Simulation summary

B2GP-PLYP-D3(BJ)//ωB97X-D3(BJ) run on gaseous Cu(hfac)(vtms), name: (hexafluoroacetylacetonato)(vinyltrimethylsilane)copper (remark: not checked against measurements; the double hybrid and the other functionals disagree) finished: IP_vert = 9.85 eV, IP_ad = 9.06 eV
PBE0-D3(BJ)//ωB97X-D3(BJ) run on gaseous Ga(C5Me5)Me2, name: dimethyl(pentamethylcyclopentadienyl)gallium (remark: not checked against measurements) finished: IP_vert = 7.16 eV, adiabatic ionisation potential (AIP) for forming the rearranged cation = 6.66 eV, adiabatic electron affinity (anion optimises to a rearranged structure) = 0.10 eV, VDE of the anion after isomerisation = 1.05 eV
r2SCAN-D4//ωB97X-D3(BJ) run on gaseous SnH3(CF3), name: trihydrido(trifluoromethyl)tin (remark: not checked against measurements) finished: IP_vert = 10.89 eV, IP_ad = 9.66 eV, adiabatic electron affinity = 0.42 eV, vertical detachment energy of the anion = 1.91 eV
CCSD(T)//ωB97X-D3(BJ) run on gaseous Al(SiMe3)Cl2, name: dichloro(trimethylsilyl)aluminium (remark: not checked against measurements) finished: IP_vert = 9.48 eV, IP_ad = 8.64 eV, EA_v = 0.13 eV, adiabatic electron affinity = 0.99 eV, vertical detachment energy of the anion = 1.94 eV
ωB97M-V//ωB97X-D3(BJ) run on gaseous Hf(MeCp)2Me(OMe), name: methoxo(methyl)bis(methylcyclopentadienyl)hafnium (remark: not checked against measurements) finished: IP_vert = 8.03 eV, IP_ad = 7.52 eV
PBE0-D3(BJ)//ωB97X-D3(BJ) run on gaseous Zn(MeCp)2, name: bis(methylcyclopentadienyl)zinc (remark: not checked against measurements) finished: IP_vert = 7.27 eV, IP_ad = 7.00 eV, adiabatic electron affinity (anion optimises to a rearranged structure) = 0.47 eV, VDE of the anion after isomerisation = 1.75 eV
CCSD(T)//ωB97X-D3(BJ) run on gaseous ZrEtCl2, name: dichloro(ethyl)zirconium (remark: not checked against measurements) finished: IP_vert = 6.91 eV, IP_ad = 6.80 eV, EA_v = 0.65 eV
r2SCAN-D4//ωB97X-D3(BJ) run on gaseous AsOI2, name: diiodooxoarsenic (remark: not checked against measurements) finished: IP_vert = 9.19 eV, adiabatic ionisation potential (AIP) for forming the rearranged cation = 8.44 eV, adiabatic electron affinity = 3.98 eV
PBE0-D3(BJ)//ωB97X-D3(BJ) run on gaseous SnMe(OH), name: hydroxo(methyl)tin (remark: not checked against measurements) finished: IP_vert = 8.38 eV, IP_ad = 8.12 eV, EA_v = 0.51 eV, adiabatic electron affinity = 0.65 eV, vertical detachment energy of the anion = 0.72 eV
PBE0-D3(BJ)//ωB97X-D3(BJ) run on gaseous TiCpH, name: (cyclopentadienyl)hydridotitanium (remark: not checked against measurements) finished: IP_vert = 6.63 eV, IP_ad = 6.57 eV, EA_v = 0.29 eV
B2GP-PLYP-D3(BJ)//ωB97X-D3(BJ) run on gaseous MoCl5(OH), name: pentachloro(hydroxo)molybdenum (remark: not checked against measurements) finished: IP_vert = 10.70 eV, adiabatic ionisation potential (AIP) for forming the rearranged cation = 9.43 eV, EA_v = 3.98 eV, adiabatic electron affinity = 4.31 eV, vertical detachment energy of the anion = 4.33 eV
B2GP-PLYP-D3(BJ)//ωB97X-D3(BJ) run on gaseous RuHF, name: fluorohydridoruthenium (remark: not checked against measurements; a ground state's spin is unsure; spin-contaminated) finished: IP_vert = 10.04 eV
r2SCAN-D4//ωB97X-D3(BJ) run on gaseous InCl2(OMe), name: dichloro(methoxo)indium (remark: not checked against measurements) finished: IP_vert = 10.03 eV, IP_ad = 9.35 eV, EA_v = 0.90 eV, adiabatic electron affinity = 2.22 eV, vertical detachment energy of the anion = 3.31 eV
B2GP-PLYP-D3(BJ)//ωB97X-D3(BJ) run on gaseous BeS, name: beryllium monosulfide (remark: not checked against measurements) finished: IP_vert = 9.18 eV, IP_ad = 9.03 eV, EA_v = 2.22 eV, adiabatic electron affinity = 2.31 eV, vertical detachment energy of the anion = 2.34 eV
ωB97M-V//ωB97X-D3(BJ) run on gaseous S(O)H2, name: dihydridooxosulfur finished: IP_vert = 10.15 eV
ωB97M-V//ωB97X-D3(BJ) run on gaseous WSF2, name: difluorosulfidotungsten (remark: not checked against measurements) finished: IP_vert = 8.92 eV, IP_ad = 8.84 eV, EA_v = 1.32 eV, adiabatic electron affinity = 1.72 eV, vertical detachment energy of the anion = 2.18 eV